First-principles data

r²SCAN gives DyPaO4 (R-3m) (remark: 4f moments left out) a net magnetic moment of 0.00 μB per atom.
r²SCAN gives cubic LiZr3Zn2N (Fd-3m, No. 227) a bulk modulus of 114 GPa.
r²SCAN gives monoclinic HgGa2Se2S2 (C2, No. 5) a density of 5.44 g/cm³ and a cohesive energy of 3.08 eV/atom.
HSE06 predicts that cubic Pb2ZnTeO6 (Fm-3m, No. 225) has a volume of 12.8 Å³ per atom.
r²SCAN predicts that orthorhombic La4SiTe3(2 0 1) surface (Cmmm, No. 65) (remark: on (201), N next to La, H to La and Si) has a barrier to splitting gaseous NH3 in r2SCAN of 0.08 eV, a barrier to splitting adsorbed NH3 in r2SCAN of 0.93 eV, a transition-state energy for splitting NH3 in r2SCAN of 0.08 eV and an energy of NH3's fragments side by side in r2SCAN of -0.69 eV.
r²SCAN predicts that orthorhombic CeThZr4N8(1 1 3) surface (Amm2, No. 38) has a surface energy of 1.46 J/m².
HSE06+D3 gives monoclinic W2O5(SO4) (P2_1/c, No. 14) a computed least direct gap of 2.81 eV, a computed band gap with spin-orbit coupling of 2.72 eV, a density of 5.96 g/cm³ and an energy above competing phases of 25 meV/atom.
r²SCAN predicts that V3Ge5As (C2) (remark: the magnetic order is undecided) has a largest atomic moment of 0.74 μB, a magnetisation of 0.17 T, a size of the spin polarisation at Fermi level of 37 % and a lead of parallel spins over the best other order of 0.0 meV per magnetic atom.
r²SCAN gives rhombohedral CoNi2 (R-3m, No. 166) a density of 9.21 g/cm³, an energy above competing phases of 27 meV/atom, a cohesive energy of 4.67 eV/atom and a states at Fermi level of 0.93 per eV per atom.
r²SCAN predicts that rhombohedral Ni2GaGeSi2 (R3m, No. 160) has a shear modulus of 62 GPa and a Young's modulus of 162 GPa.
r²SCAN predicts that hexagonal Ge2Ta4N3 (P-6m2, No. 187) has a bulk modulus of 226 GPa.
r²SCAN gives trigonal LaSiAsO6(11-22) surface (P312, No. 149) a surface energy of 1.05 J/m².
derived from HSE06+D3, and from the study of doping limits (r2SCAN+rVV10, against HSE06's band edges) predicts that rhombohedral CdAl2Se2S2 (R-3m, No. 166) has a span between the two doping limits of 0.65 eV.
HSE06 with spin-orbit coupling where it matters, averaged at 300 K, over all directions gives rock-salt magnesium selenide (carriers: both) a mean hole mass in HSE06 of 0.90 mₑ.
r²SCAN predicts that tetragonal BaZr2Ru3PtAl2 (P4/nmm, No. 129) has a bulk modulus of 60 GPa.
RPBE gives rhombohedral NpHfC2(10-14) surface (R-3m, No. 166) (remark: on (10−14), next to C and Np) a barrier to splitting gaseous N2 in RPBE of 1.16 eV.
HSE06 gives calcite-type InBO3 (R-3c) (carriers: electrons) an electron mass in HSE06, in the lightest direction of 0.40 mₑ, an electron mass in HSE06, in the heaviest direction of 0.64 mₑ, an assured density-of-states mass of the electrons in HSE06 of 0.46 mₑ, a complexity factor of the electrons in HSE06 of 1, an assured complexity factor of the electrons in HSE06 of 1 and a least vertical distance from the electrons' band to the next, near its edge, in HSE06, up to 5 eV of 3.44 eV.
r2SCAN+rVV10 gives tetragonal K2Na3In4I9 (I4/mmm, No. 139) a net magnetic moment of 0.00 μB per atom.
r²SCAN gives cubic TaMnCoAl (F-43m, No. 216) a computed band gap of 0.45 eV.
r²SCAN predicts that tetragonal Co3Ir3Al2(1 0 2) surface (P4/mmm, No. 123) has a surface energy of 2.56 J/m².
When CdIn2Se4 (I-4) is measured, the band gap is 1.3 eV (β, indirect, absorption edge). DD-RSH-CAM with spin-orbit coupling predicts that β-cadmium indium selenide (I-4, No. 82) has a computed band gap of 2.10 eV.
r2SCAN+rVV10 predicts that bismuth-II has a formation energy of 0.07 eV per atom.
r2SCAN+rVV10 predicts that cubic Ca3HgTe3Se (Pm-3m, No. 221) has a net magnetic moment of 0.00 μB per atom.
r2SCAN+U predicts that cubic Ir2Mo3O12 (P2_13, No. 198) has a net magnetic moment of 0.00 μB per atom.